TiHf₂O₅ (P1, No. 1) was studied in r²SCAN+U, where its maximum local moment m_max equals 1.40 μB and its magnetization equals 0.24 T.